| Compound | Space group | Method | Lowest optical phonon frequency at Γ (imaginary shown as negative) [cm^-1] |
|---|---|---|---|
| VYN$_2$ | R$\bar{3}$m | DFT (PBEsol) | 146.7 |